Compound  Space group  Case  Theory  Remark  Result
an extra O atom in amorphous TiB2  -  mean over cells, without zero-point energy  RPBE on rescaled r2SCAN geometries  not checked against measurements; the glass itself settled at a site, which makes this unsure; the glass itself settled at a saddle, which makes this unsure; a most stable site has a host atom moved to another place, and a lower one may have been missed; an unconverged hop may be higher; a lower path may have been missed; for H in metallic glasses such barriers are mostly above the measured ones; a learned potential made the glass  diffusivity activation energy (Ea) 3.35 eV
w-AlN  -  Hf-Hf pair (Hf_Al–Hf_Al), charge 0, spin 1, about Cs symmetry, nucleus: Al with 4 N at 1.88 to 1.91 Å, 3.04 Å from the atom with the most spin  DD-PBE0 on HSE06 geometries  the ground state is unsure  ²⁷Al nuclear quadrupole coupling constant (NQCC) 2.96 MHz; ∫(ρ↑ − ρ↓) dV over the atom's Voronoi cell 0.086 electrons
amorphous In-Ga-Zn oxide (In:Ga:Zn = 1:2:1)  -  Ga atom (bonded to 5 O; 3.08 Å from the defect) at interstitial H (charge -1; as a hydroxyl; nearest metals Ga at 2.5 Å, In at 2.7 Å, In at 3.0 Å, Ga at 3.1 Å and Zn at 3.1 Å)  DFT (r2SCAN)  not checked against measurements; a learned potential made the glass; it may ionize in a larger cell; metals trap two of the electrons, and in HSE06 such forms are almost never as stable as charge +1; without the cell's charged background, about 0.2 eV higher per unit of positive charge; with the core hole its sign may differ  initial-state contribution to the Ga 1s binding energy shift from the average over Ga atoms in the defect-free film -0.09 eV; initial-state Ga 1s core-level binding energy shift relative to the same atom in the defect-free structure -0.01 eV
Si(100)-(2×1), with one Br on each dimer atom, after replacing 6.8 Br per nm² by F  -  reaction Br(surface) + HF(g) → F(surface) + HBr(g), 1.18 nm² cell  RPBE//r2SCAN+rVV10  r2SCAN+rVV10 missed its lab check on metals  average reaction energy from zero to this coverage -0.24 eV; mean energy change of the reaction on going from 5.1 nm⁻² to this coverage -0.15 eV
bare Mo(110)  -  band of the bend of CH bonded to two C and two Mo (mixed with the bend of CH bonded to two C and Mo; the 2nd highest in wavenumber of 5 such; 2 modes per cell) at the reacting site after the step C5H5* → C5H4* + H* (earlier: Cp is adsorbed alone), 1.1 nm² cell  rev-vdW-DF2  not checked against measurements; the product may have lower forms  IR intensity per cell with the field normal to the surface 0.8 km/mol
ordered Hf0.5Zr0.5O2  Pc  H-Al pair (H_i–Al_Zr), net magnetization 1 μB (q = -1), 0 μB (q = -2), metastable geometry for q = -2  hybrid DFT (HSE06)  one charge is never the lowest (negative U); such values missed their lab check  lattice relaxation energy in charge state -1, starting from the relaxed structure of charge state -2 0.93 eV; mean number of phonons emitted (Huang–Rhys factor) on relaxing in charge state -1 from the charge -2 geometry 27; effective phonon energy ħΩ in charge state -1, along the -1/-2 configuration coordinate 27 meV; effective phonon energy ħΩ in charge state -2, along the -1/-2 configuration coordinate 30 meV
amorphous In-Zn-O with In:Zn = 1:2  -  Zn atom (bonded to 4 O at 1.89 to 2.03 Å) (the higher in coupling of 2 such), sample 7, generated by quenching, no defect introduced  r2SCAN with semicore states  such values missed their lab check; a learned potential made the glass; the sign means little, as η is near 1  ⁶⁷Zn quadrupole coupling C_Q (eQV_zz/h) 16.6 MHz
O-deficient, Eu-doped monoclinic ZrO2 (P21/c), 12.5% of cation sites holding Eu and 3.12% of O sites empty for charge neutrality  -  zero stress, one Zr28Eu4O62 special quasirandom structure (SQS)  HSE06 on r2SCAN+rVV10 geometries  not checked against measurements; 4f levels left out  calculated Eg (counting any defect levels) 5.1 eV
MoSi2  I4/mmm  decohesion at a (001) layer of carbon atoms substituting for silicon, C11b structure, C sheet of 2.44 nm⁻² or 1 per 4 primitive surface cells, uncharged cell, fracture plane between atomic layers spaced 1.33 Å, Si outermost on each face, relaxed cleaved surface carrying the C  DFT (r2SCAN)  -  work function Φ (of the face with C) 4.9 eV
rocksalt MgO  -  H-Ti pair (H_i–Ti_Mg), charge -1, spin 1, about C3v symmetry, nucleus: O with 6 Mg at 2.00 to 2.23 Å and 1 H at 2.05 Å, 3.74 Å from the atom with the most spin  hybrid DFT (HSE06)  -  p-projected spin magnetization within the atom's PAW sphere -0.004 electrons
a single Co adatom on bare Ge(100), with buckled dimers (p(2×2))  -  including any reaction with the surface  rev-vdW-DF2  the same calculation in r2SCAN+rVV10 missed its lab check; may include a change of the surface itself; an atom lies within the surface; it reacts with the surface, and a lower structure may well be missing  atomic binding energy to the surface, referenced to the atom in vacuum (positive if bound) 4.84 eV
amorphous Ga-Zn-O with Ga:Zn = 2:1  -  Ga atom (bonded to 4 O at 1.81 to 1.87 Å) (the lower in coupling of 2 such), sample 7, generated by quenching, no defect introduced  LAK on r2SCAN geometries  such values missed their lab check; a learned potential made the glass; the sign means little, as η is near 1  C_Q(⁷¹Ga) 8.3 MHz
amorphous In-Ga-O with In:Ga = 1:1  -  In atom (with a share of the trapped electrons; neighbours O at 2.06, 2.11 and 2.24 Å; nearest metal In at 2.79 Å; 4.55 Å from the defect) at interstitial H (charge -1; as a hydroxyl; nearest metals Ga at 2.3 Å, Ga at 2.6 Å, In at 2.6 Å, Ga at 2.7 Å and In at 2.7 Å)  DFT (r2SCAN)  a learned potential made the glass; metals trap two of the electrons, and in HSE06 such forms are almost never as stable as charge +1; includes a lasting rearrangement of the glass  ns(defect) − ns(no defect) within the same atom's sphere 0.18
F loss from WF6* to give WF5* and F* on the Si-terminated (112) facet of tetragonal-phase WSi2 already carrying 4.8 I adatoms per nm²  -  1.24 nm² of surface per periodic cell  r2SCAN+rVV10//rev-vdW-DF2  the same calculation in rev-vdW-DF2 missed its lab check on clean surfaces' barriers; the surface itself rearranges; the layer rearranges into a higher form than its reference, and a lower one may exist; the barrier may be far too high, as the top wasn't joined to the reactant; no saddle, as the path falls straight to the products  top of the proposed energy profile, referenced to the adsorbed reactant 0.64 eV; apparent activation energy along the proposed path, relative to the reactant in the gas phase 0.36 eV
LaF3(0001)  -  ligand transfer F* + BF2Cl → Cl* + BF3, which hands Cl to a top La atom (originally bonded to 9 F), 1.33 nm² cell  r2SCAN+rVV10  -  qTS(La) of the reacting atom (Bader) 2.38 e; qTS(F) of the reacting atom (Bader) -0.86 e; qTS(B) of the reacting atom (Bader) 2.47 e; qTS(Cl) of the reacting atom (Bader) -0.71 e
amorphous In-Ga-Zn oxide (In:Ga:Zn = 3:2:1)  -  O atom (neighbours Ga at 1.90 Å (which has 4 O), Ga at 1.95 Å (5 O), In at 2.07 Å (6 O)), defect-free, quenched sample 3  r2SCAN ΔSCF  not checked against measurements; a learned potential made the glass  core-electron binding energy shift ΔCEBE of O 1s from the O mean in the defect-free film -0.44 eV
the reaction Ru(C2H5)Cp(CO)2* → Ru(cyclo[CCHCHCHCH])(C2H5)(CO)2* + H* on Ru(0001) precovered with 10.1 O per nm²  -  1.59 nm² cell  harmonic transition-state theory on optB88-vdW//rev-vdW-DF2  the same calculation in rev-vdW-DF2 missed its lab check on clean surfaces' barriers; may be too fast, as any rise to the separated fragments isn't counted  log10 of the forward rate coefficient in s⁻¹ at 200 °C 4.3
gas-phase ion-pair formation e⁻ + BCpMe2 → BCpMe⁺ + CH3⁻ + e⁻  -  -  B2GP-PLYP-D3(BJ)//ωB97X-D3(BJ)  not checked against measurements  thermochemical reaction threshold ΔE(0 K) 8.61 eV
amorphous Ga-Zn-O with Ga:Zn = 1:2  -  O atom (neighbours Ga at 1.83 Å (which has 4 O), Zn at 1.84 Å (4 O), Zn at 1.94 Å (5 O)), melt-quench model no. 3, without defects, 1 eV smearing, energy calibration from the experimental ZnO peak position  r2SCAN with a full core hole  such values missed their lab check; a learned potential made the glass  oxygen K-edge photoabsorption onset (defined by σ reaching 0.25 Mb) 531.98 eV; normalized first moment of the O K-edge XAS spectrum over 528–548 eV 538.81 eV; 1st peak energy in O K-XANES (of 2 peaks) 537.1 eV; position of the 2nd of 2 oxygen K-edge absorption peaks 542.3 eV
gas-phase reaction SiCl4 + HBr → SiBrCl3 + HCl  -  -  CCSD(T)//ωB97X-D3(BJ)  the same calculation in ωB97M-V missed its lab check on activation energies; its basis overbinds saddles with such heavy atoms, so the barrier is probably too low  Δ‡H at 298 K (singlet PES, referenced to separated reactants) 178.9 kJ/mol
hydroxylated monoclinic HfO2(-111) surface with terminal and bridging OH densities of 2.3 and 2.3 nm⁻², respectively  -  reaction O-Zr(NMe2)3* + H2O → O-Zr(NMe2)2(OH)* + HNMe2 (co-reactant's ligand exchange; following O-H* + Zr(NMe2)4 → O-Zr(NMe2)3* + HNMe2; the grafted Zr is bonded to two O of the surface), cell cross-section 1.31 nm² parallel to the surface  transition-state theory on rev-vdW-DF2//r2SCAN+rVV10  r2SCAN+rVV10 missed its lab check on barriers; the barrier may be largely the molecule's release from another site  log10 of the reaction rate per free site in s⁻¹ from the gas at 1 Torr and 300 °C 0.4; log10 of the reaction rate per free site in s⁻¹ from the gas at 1 Torr and 400 °C 0.6; common logarithm of the rate constant in s⁻¹ for the adsorbed reactant to cross the barrier at 100 °C -3.9; common logarithm of the rate constant in s⁻¹ for the adsorbed reactant to cross the barrier at 200 °C -0.4; common logarithm of the rate constant in s⁻¹ for the adsorbed reactant to cross the barrier at 300 °C 1.9; common logarithm of the rate constant in s⁻¹ for the adsorbed reactant to cross the barrier at 400 °C 3.6
hydroxylated bixbyite In2O3(111) with 3.4×10¹⁴ cm⁻² bridging OH groups  -  reaction O-H* + In(EtCp) → O-In* + EtCpH (first ligand exchange), cell cross-section 1.78 nm² parallel to the surface  rev-vdW-DF2//r2SCAN+rVV10  not checked against measurements; a bond of the adsorbed molecule has already changed  adsorption energy before reaction (negative if bound) -1.75 eV
cubic La2O3  -  Sb-for-La substitution, Wyckoff 8a site, 6-fold coordinated by O, mean neighbour distance 2.45 Å  DD-RSH-CAM  r2SCAN misplaces the host's 4f levels; the host's gap may be too wide  charge-state transition level (2+/0) referenced to the VBM 3.67 eV; charge-state transition level (2+/0) under the CBM 2.55 eV; charge-state transition level (0/2-) referenced to the VBM 4.94 eV; charge-state transition level (0/2-) under the CBM 1.28 eV
reaction 1/2 [Cu(Me-amd)]2(g) + 1/8 O2(g) → Cu(s) + 3/4 HMe-amd(g) + 1/4 CH3NC(CH3)NCO(g)  -  HMe-amd: N,N'-dimethylacetamidine, Me-amd: N,N'-dimethylacetamidinate  RPBE//rev-vdW-DF2  this method missed its lab check, putting depositions too far uphill  electronic reaction energy ΔEr -0.81 eV; Gibbs reaction energy at 200 °C, all gases at 1 bar each -1.20 eV; Gibbs reaction energy at 300 °C, all gases at 1 bar each -1.28 eV; Gibbs reaction energy at 400 °C, all gases at 1 bar each -1.36 eV